Calculated properties

formula & system & functional & remark & result \\
\hline
AlHMe2 adsorbed on bare Cu(111) & associative (non-dissociative) adsorption at 1.14 nm⁻² & rev-vdW-DF2 & the same calculation in r2SCAN+rVV10 missed its lab check; counts from the monomer, though the vapour can be largely dimers & binding energy to the surface (negative if bound) -1.41 eV \\
sphalerite-type CdTe & point defect H(i), most stable geometry for each charge state & HSE06 & not checked against measurements & lowest principal value of the defect elastic dipole, q = -1, Fermi energy at the valence-band maximum (expansion positive) -1.5 eV; middle of the three eigenvalues of the elastic dipole P, charge state q = -1, Fermi level pinned at the VBM, P > 0 for expansion 0.3 eV; largest principal value of the elastic dipole tensor in charge state -1 with the Fermi level at the VBM (positive for lattice expansion) 1.3 eV \\
Zn(C2H5) on Mo(110) & - & RPBE//rev-vdW-DF2 & the same calculation in rev-vdW-DF2 missed its lab check & formation energy, ΔE_form, using solid Zn, CH4 gas and H2 gas as references 1.15 eV \\
reaction Ir(Me-amd)(CO)* → Ir(CO)* + Me-amd* on Al/Ir-terminated IrAl(110) & Me-amd: N,N'-dimethylacetamidinate & rev-vdW-DF2 & this method puts whole depositions too far uphill & reaction energy E_rxn, non-interacting separate adsorbates 0.44 eV \\